First-principles data

With PBEsol ΔSCF on r2SCAN+rVV10 geometries, we obtain for a surface Al atom (bonded to 3 O, and to C of the adsorbate; 0.5 Å above the adsorbate-free surface's top heavy atom) beside reacted ZrCp(NMe2)3 (split into C6H18N3Zr (on Al and O) and C5H5 (on Al)) on pristine (0001) facet of α-phase Al$_2$O$_3$ (coverage 0.73 per nm²) (remark: its lab check passed, but had no case like this; its calibration, in a metal, may not carry over; other products may be lower) an Al 2p3/2 binding energy (referenced to the vacuum level of the adsorbate-free surface, calibrated to one measured line) of 77.39 eV.